With r2SCAN meta-GGA, we obtain for Ni$_{2}$Fe$_{4}$TiHf$_{5}$ (space group I4/mmm, #139) a formation energy per atom of -0.19 eV atom⁻¹.

Calculations on MoZr$_{3}$Hf$_{2}$N$_{6}$ (space group P$\bar{6}$2m, #189) with HSE06 hybrid DFT yield a volume per atom of 11.4 Å3/atom.

With HSE06 hybrid DFT, we obtain for AlZn$_{2}$NaO$_{4}$ (space group I$\bar{4}$2m, #121) a calculated minimum direct band gap of 4.020 eV.

With TM, we obtain for BaInN (space group P4/nmm) a formation energy per atom of -0.42 eV atom⁻¹.

Calculations on Zn$_{2}$PtNiSr$_{4}$N$_{2}$ (space group I4/mmm, #139) with MS-B86bl yield a volume per atom of 22.5 Å3/atom.

Calculations on HfCa$_{6}$Se$_{2}$S$_{6}$ (space group Fm$\bar{3}$m, #225) with MACE-MPA-0 (machine-learned potential) yield an enthalpy of mixing ΔH$_{mix}$ from the Fm$\bar{3}$m end members Ca$_{6}$HfS$_{8}$ and Ca$_{6}$HfSe$_{8}$ of 6.555 meV per atom, a Hill-averaged Poisson ratio of 0.236, an aggregate compressional wave velocity V$_{P}$ of 5.237 km s⁻¹, a polycrystalline transverse sound velocity of 3.079 km s⁻¹ and a Debye temperature derived from elastic moduli of 345.1 K.

With SOGGA, we obtain for NiAs-type SnIr (ε$_{biax}$ = +0.5% in the (11$\bar{2}$0) plane) (remark: without LO-TO splitting) a top zone-centre optical mode of 181 1/cm.

Calculations on In$_{2}$Na$_{2}$Se$_{3}$Te (space group C2, #5) with HSE06 hybrid DFT yield a volume per atom of 32.5 Å3/atom.

Calculations on ZrHfBa$_{2}$O$_{6}$ (space group P4/mmm, #123) (ε$_{biax}$ = -1.6% in the (001) plane) with DFT-LDA yield a calculated minimum direct band gap of 3.212 eV.

Calculations on BiCuSrTe$_{3}$ (space group P2$_{1}$/m, #11) (lattice fixed to that of BaCuBiTe$_{3}$) with GGA-PBEsol yield an average nearest-neighbour interatomic distance of 2.923 angstrom and a mean bond length between the Sr site and its 10 nearest neighbours of 3.511 angstrom.

With MS-PBEl, we obtain for Pt$_{6}$NbTa$_{2}$Mg$_{3}$ (space group Cmmm, #65) a calculated band-gap energy of 0.00 eV.

Calculations on Pb$_{3}$MgO$_{4}$ (space group P$\bar{4}$3m, #215) with AM05 yield a CBM effective mass of 0.80 m0.

Experiment gives unstrained C (phase not stated) a density of 3.52 g/cm³ (denser of two forms listed). Experiment gives unstrained C (rhombohedral graphite, R-3m) a = 2.461, c = 10.072 Å. Calculations on rhombohedral graphite (C) ([11$\bar{2}$0] axis strained uniaxially by +1%) with r2SCAN+rVV10 yield a c-axis length of 10.04 angstrom, a ρ$_{calc}$ of 2.265 g cm⁻³, an average nearest-neighbour interatomic distance of 1.418 angstrom, a shortest bond length from C to its first coordination sphere of 1.418 angstrom, a maximum distance from C to its first-shell neighbors of 1.427 angstrom and a mean ε$_{trans}$ of -0.038 %.

Calculations on HfRaO$_{3}$ (space group Pm$\bar{3}$m, #221) with DD-r2SCANH yield a calculated band-gap energy of 6.08 eV.

With optB88-vdW, we obtain for TiBaP$_{2}$ (space group C2/m, #12) a density of states within about 0.4 eV of the Fermi energy of 0.335 states/eV per atom.

With PET-OMAD-S (machine-learned potential), we obtain for Ga$_{3}$Rh$_{2}$PtSc$_{3}$ (space group P$\bar{6}$2m, #189) (remark: without LO-TO splitting) a top zone-centre optical mode of 243 1/cm.

Calculations on Zn$_{4}$PdCu$_{2}$ (space group I4/mmm, #139) (lattice fixed to that of Ir$_{2}$PdZn$_{4}$) with DFT-LDA yield a density of states within about 0.2 eV of the Fermi energy of 0.361 states/eV per atom.

With TASK, we obtain for TiMgN$_{2}$ (space group Pmmn, #59) a calculated band-gap energy of 1.37 eV.

With r2SCAN+D4, we obtain for Cd$_{4}$BrCl$_{7}$ (space group Pm, #6) a CBM effective mass of 0.37 m0.

Calculations on ZnSnSe$_{2}$ (space group P6$_{3}$mc, #186) (lattice fixed to that of SnZnS$_{2}$) with r2SCAN+rVV10 yield an average nearest-neighbour interatomic distance of 2.471 angstrom and a mean first-shell distance at the Se site of 2.530 angstrom.

Calculations on GaZn$_{2}$La$_{3}$ (space group P4/mmm, #123) (ε$_{biax}$ = -1.5% in the (100) plane) with r2SCAN+SOC yield a volume per atom of 26.3 Å3/atom.

With GGA-PBEsol, we obtain for SrBaAs$_{2}$ (space group P$\bar{6}$m2, #187) a formation energy per atom of -1.07 eV atom⁻¹.

Calculations on Mn2OsSi (space group Pmmm) (-1.2% biaxial strain in the (100) plane) with r2SCAN meta-GGA (remark: doubtful) yield a total magnetic moment per atom of 0.50 μ_B/atom.

With PET-MAD-S 1.6 (machine-learned potential), we obtain for Li$_{2}$CaBaP$_{2}$ (space group P$\bar{3}$m1, #164) a G$_{Hill}$ of 31.61 GPa, a Hill Young's modulus E$_{H}$ of 77.05 GPa, a single-crystal elastic constant C11 of 97.16 GPa, a single-crystal elastic constant C12 of 17.02 GPa, a single-crystal elastic constant C13 of 32.35 GPa and a single-crystal elastic constant C33 of 58.67 GPa.